Within r²SCAN, RuFeP8 [C2, monoclinic] (temperature: 300) is found to have a lattice thermal conductivity in its best direction at 300 K by the Boltzmann equation in r2SCAN of 42.88 W/(m K), a mean lattice thermal conductivity with one isotope of each element at 300 K by the Boltzmann equation in r2SCAN of 39.68 W/(m K), a share of the heat-carrying phonons' scattering that is by four-phonon collisions at 300 K by the Boltzmann equation in r2SCAN of 2.7 %, a free path beyond which half of the heat is carried at 300 K by the Boltzmann equation in r2SCAN of 114.8 nm, a lattice thermal conductivity along a at 300 K by the Boltzmann equation in r2SCAN of 42.36 W/(m K) and a lattice thermal conductivity along b at 300 K by the Boltzmann equation in r2SCAN of 37.03 W/(m K).